When CdTe3 (C2/c) is calculated with r2SCAN+rVV10, the D_calc is 6.36 g/cc and the cohesive energy is 2.40 eV per atom.
We ran DFT (r2SCAN) on CaAlB3O7 (P3m1) and found that its D_calc is 3.49 g/cc, its energy above the lowest-energy combination of other phases is 238 meV/atom and its cohesive energy is 6.40 eV per atom. When CaAlB3O7 (johachidolite, Cmme) is measured, the density is 3.37 g/cm³.
When Ga2PSe (P3m1) is calculated with r2SCAN+rVV10, the D_calc is 4.65 g/cc, the energy above the lowest-energy combination of other phases is 23 meV/atom and the cohesive energy is 3.65 eV per atom.
When OsSb3 (Im-3) is calculated with DFT (r2SCAN), the D_calc is 8.98 g/cc, the energy above the lowest-energy combination of other phases is 62 meV/atom, the cohesive energy is 3.92 eV per atom and the total density of states (TDOS) at E_F is 1.06 per eV per atom.
When KDyF4 (P4/mmm) is calculated with DFT (r2SCAN), the D_calc is 5.10 g/cc and the energy above the lowest-energy combination of other phases is 29 meV/atom.
When Hf4Sb5Te3 (Pmm2) is calculated with DFT (r2SCAN), the D_calc is 9.35 g/cc, the energy above the lowest-energy combination of other phases is 24 meV/atom, the cohesive energy is 4.39 eV per atom and the total density of states (TDOS) at E_F is 0.32 per eV per atom.
We ran DFT (r2SCAN) on In2Ga4O9 (P63/mcm) and found that its D_calc is 6.55 g/cc, its energy above the lowest-energy combination of other phases is 25 meV/atom and its cohesive energy is 4.77 eV per atom.
When Ag3AsSe4 (Pmn21) is calculated with r2SCAN+rVV10, the D_calc is 6.02 g/cc, the energy above the lowest-energy combination of other phases is 39 meV/atom and the cohesive energy is 3.00 eV per atom.
When Ta3NbMo2C2N4 (Amm2) is calculated with DFT (r2SCAN), the D_calc is 11.78 g/cc, the energy above the lowest-energy combination of other phases is 30 meV/atom, the cohesive energy is 7.26 eV per atom and the total density of states (TDOS) at E_F is 0.13 per eV per atom.
When MgAs2 (I4122) is calculated with DFT (r2SCAN), the D_calc is 3.98 g/cc, the energy above the lowest-energy combination of other phases is 46 meV/atom and the cohesive energy is 2.91 eV per atom.
When TiTa13C7 (P3) is calculated with DFT (r2SCAN), the D_calc is 14.29 g/cc, the energy above the lowest-energy combination of other phases is -3 meV/atom, the cohesive energy is 8.39 eV per atom and the total density of states (TDOS) at E_F is 0.149 per eV per atom.
When OsZn5 (Immm) is calculated with DFT (PBEsol), the D_calc is 10.66 g/cc, the energy above the lowest-energy combination of other phases is 42 meV/atom and the total density of states (TDOS) at E_F is 0.29 per eV per atom.
When Sc2NiS (Cmcm) is calculated with DFT (r2SCAN), the D_calc is 4.37 g/cc, the energy above the lowest-energy combination of other phases is 24 meV/atom, the cohesive energy is 5.19 eV per atom and the total density of states (TDOS) at E_F is 0.79 per eV per atom.
When HfNb4Mo (P-3m1) is calculated with DFT (r2SCAN), the D_calc is 9.89 g/cc, the energy above the lowest-energy combination of other phases is 85 meV/atom, the cohesive energy is 6.25 eV per atom and the total density of states (TDOS) at E_F is 1.35 per eV per atom.
We ran r2SCAN+rVV10 on TlErSe2 (R-3m) and found that its D_calc is 7.88 g/cc and its energy above the lowest-energy combination of other phases is -54 meV/atom. Experiment gives TlErSe2 (monoclinic) a density of 7.56 g/cm³ (X-ray).
When Ba2TiSiN4 (Pca21) is calculated with DFT (r2SCAN), the D_calc is 5.32 g/cc, the energy above the lowest-energy combination of other phases is 79 meV/atom and the cohesive energy is 5.44 eV per atom.
We ran DFT (r2SCAN) on Sc2Tc3Ru (P6_3/mmc) and found that its D_calc is 8.09 g/cc, its energy above the lowest-energy combination of other phases is -6 meV/atom, its cohesive energy is 5.89 eV per atom and its total density of states (TDOS) at E_F is 1.03 per eV per atom.
When 1T-PtS2 (P-3m1) is calculated with r2SCAN+rVV10, the D_calc is 7.68 g/cc, the energy above the lowest-energy combination of other phases is -98 meV/atom and the cohesive energy is 4.54 eV per atom. In experiments on it, the density is 7.85 g/cm³ (hexagonal, 298 K) and the cohesive energy is 4.25 eV per atom (heats of formation).
When GaAlS3 (Cc) is calculated with DFT (r2SCAN), the D_calc is 2.92 g/cc, the energy above the lowest-energy combination of other phases is 10 meV/atom and the cohesive energy is 4.08 eV per atom.
We ran DFT (r2SCAN) on NiCo2Se4 (Fd-3m) and found that its D_calc is 6.91 g/cc, its energy above the lowest-energy combination of other phases is -2 meV/atom, its cohesive energy is 3.81 eV per atom and its total density of states (TDOS) at E_F is 0.37 per eV per atom.
When TcGe2 (I4/mmm) is calculated with DFT (PBEsol), the D_calc is 9.26 g/cc, the energy above the lowest-energy combination of other phases is 163 meV/atom and the total density of states (TDOS) at E_F is 0.64 per eV per atom.
We ran DFT (r2SCAN) on ScCo (Pm-3m) and found that its D_calc is 5.58 g/cc, its energy above the lowest-energy combination of other phases is -78 meV/atom, its cohesive energy is 4.67 eV per atom and its total density of states (TDOS) at E_F is 0.29 per eV per atom.
When GaVO4 (F-43m) is calculated with DFT (r2SCAN), the D_calc is 2.30 g/cc and the cohesive energy is 5.43 eV per atom.
When Zr3Mn2Co6GeSb4 (R3m) is calculated with DFT (r2SCAN), the D_calc is 8.17 g/cc, the energy above the lowest-energy combination of other phases is 68 meV/atom, the cohesive energy is 4.59 eV per atom and the total density of states (TDOS) at E_F is 0.33 per eV per atom.